Crystal	Symmetry	Case	Theory	Remark	Surface energy σ [J/m^2]
K15Sc7Ir8O30	Cm	(001) surface	r²SCAN	perhaps lowered by a distortion	1.19
Dy2NiSn6	Cmmm	(110) surface, no spin	r²SCAN	-	0.89
Ir2As2TeSe	P21	(001) surface	r2SCAN+rVV10	-	1.42
Gd2GaHf3N3	C2/m, monoclinic	(100) surface	r²SCAN	-	2.04
HoErWB6	Pbam, orthorhombic	(210) surface	r2SCAN+rVV10	-	2.95
NiGa16TiSn6O40	P1	(021) surface, no spin	r²SCAN	may be polar	1.07
KLiAgSbSe4	I-4, tetragonal	(101) surface	r2SCAN+rVV10	-	0.35
CsPt5Ga8	P4/mbm, tetragonal	(001) surface	RPBE	-	0.14
Pt3In3Ge4	Im-3m, cubic	(110) surface	r²SCAN	-	0.77
PtTlSb	F-43m, cubic	(210) surface	r2SCAN+rVV10	-	0.57
Ti4AgGa7Al4	Immm	(112) surface	r²SCAN	-	1.31
UNi2Zn3	Imm2, orthorhombic	(211) surface	r²SCAN	-	1.35
Ga2AlRhO6	P21/m, monoclinic	(100) surface	r²SCAN	-	0.92
RbCaCl3	Pnma	(001) surface	r2SCAN+rVV10	-	0.39
KGaTiO4	I-4	(123) surface	r²SCAN	-	0.88
BaSnSeS	P21/c, monoclinic	(001) surface	r2SCAN+rVV10	-	0.48
Rh12Pt2As7	R-3, rhombohedral	(3-1-21) surface	r²SCAN	-	1.51
CdZn3Sb2N6	P21, monoclinic	(010) surface	r2SCAN+rVV10	may be polar	1.09
Cs2AgVS4	Fddd, orthorhombic	(013) surface	r2SCAN+rVV10	perhaps lowered by a distortion	0.25
Na2ScInS4	R-3m, rhombohedral	(01-15) surface	r2SCAN+rVV10	-	0.66
BaPtAu2Ga4	P4/mmm, tetragonal	(100) surface	GGA-PBEsol	-	0.92
CdGa2SnN4	I-4	(100) surface	r²SCAN	-	1.76
Li3Zn2Be2Al3S10	Pna21	(110) surface	r²SCAN	-	0.52
Ni2TaSi	P63/mmc, hexagonal	(10-11) surface, treated as non-magnetic	GGA-PBEsol	-	2.83
FeSb8(BF4)7F36	Cm, monoclinic	(001) surface	r2SCAN+rVV10	-	0.12
Ni6RuZn	I41/amd, tetragonal	(102) surface	r²SCAN	-	2.02
YPd	Pnma, orthorhombic	(101) surface	r²SCAN	-	1.15
TaS	P4/nmm	(001) surface	r2SCAN+rVV10	-	0.42
CuV2O6	Cmmm, orthorhombic	(100) surface	r²SCAN	-	0.40
Lu5Ir4Ge10	P4/mbm, tetragonal	(210) surface	r²SCAN	-	1.39
Tb2Ni2O7	Fd-3m, cubic	(331) surface, treated as non-magnetic	r²SCAN	may be polar	1.48
UO2(SeO3)	C2/c	(100) surface	r2SCAN+D4	-	0.11